When orthorhombic ZnGaSbTe (Pmm2, no. 25) is calculated with r²SCAN+rVV10, the ε_static (point-charge screening) is 13.0.